Relaxed structures from a DFT study of the reaction AlH3(N(CH3)3)* → AlH3* + N(CH3)3* on Al/Ir-terminated IrAl(110) precovered with 2.9 CH2CHCH2 per nm²

They can include metastable forms and reference structures, such as a clean host or a free molecule. Learned potentials proposed many of the starting structures, and made any amorphous part.

A slab (Al32C9H15Ir32), relaxed in rev-vdW-DF2 with the first 32 atoms held:
88
Lattice="10.4141 0 0 -3.4714 9.8185 0 0 0 27.5" pbc="T T F"
Ir 0.868 1.227 6
Al 3.471 1.227 6
Ir 6.075 1.227 6
Al 8.678 1.227 6
Al 0 3.682 6
Ir 2.603 3.682 6
Al 5.207 3.682 6
Ir 7.81 3.682 6
Ir -0.868 6.136 6
Al 1.736 6.136 6
Ir 4.339 6.136 6
Al 6.943 6.136 6
Al -1.736 8.591 6
Ir 0.868 8.591 6
Al 3.471 8.591 6
Ir 6.075 8.591 6
Al 0 0 8.126
Ir 2.603 0 8.126
Al 5.207 0 8.126
Ir 7.81 0 8.126
Ir -0.868 2.455 8.126
Al 1.736 2.455 8.126
Ir 4.339 2.455 8.126
Al 6.943 2.455 8.126
Al -1.736 4.909 8.126
Ir 0.868 4.909 8.126
Al 3.471 4.909 8.126
Ir 6.075 4.909 8.126
Ir -2.603 7.364 8.126
Al 0 7.364 8.126
Ir 2.603 7.364 8.126
Al 5.207 7.364 8.126
Ir 0.855 1.24 10.224
Ir 6.03 1.248 10.227
Ir 2.619 3.681 10.227
Ir 7.814 3.672 10.223
Ir -0.873 6.139 10.225
Ir 4.373 6.123 10.207
Ir 0.837 8.621 10.208
Al 3.469 8.588 10.241
Ir 6.116 8.562 10.224
Al 3.471 1.236 10.309
Al 8.668 1.211 10.287
Al -0.005 3.68 10.287
Al 5.204 3.677 10.29
Al 6.947 6.142 10.312
Al 1.747 6.16 10.285
Al -1.734 8.585 10.29
Al 1.783 2.408 12.349
Ir 2.645 7.409 12.279
Ir 4.295 9.769 12.272
Al 10.326 0.01 12.364
Al 6.991 2.398 12.367
Ir 6.061 4.845 12.397
Ir 0.811 4.874 12.392
Al 8.626 4.944 12.36
Al 3.4 4.982 12.373
Al 0.095 7.343 12.392
Ir -0.895 9.766 12.4
Ir -0.83 2.47 12.472
Ir 4.35 2.508 12.495
Al 5.202 7.348 12.493
Ir -2.578 7.406 12.488
Al 1.721 9.807 12.5
C 0.082 2.968 14.501
C 4.498 3.549 14.519
C 0.64 4.351 14.492
C 5.57 4.587 14.498
C -2.424 8.453 14.525
C -1.319 9.451 14.505
C 4.797 2.156 14.617
C 9.093 2.718 14.603
C -2.16 7.053 14.613
H 0.759 2.172 14.837
H 5.827 1.871 14.864
H 8.454 3.569 14.867
H 3.51 3.876 14.865
H -1.134 6.763 14.869
H 7.004 8.806 14.853
H 1.866 0.566 15.009
H 8.754 1.767 15.02
H 6.465 4.235 15.034
H 1.609 4.41 15.005
H -0.045 5.053 14.99
H 5.229 5.527 14.953
H 7.492 6.402 15.045
H -0.415 9.054 14.992
H 4.051 1.49 15.055
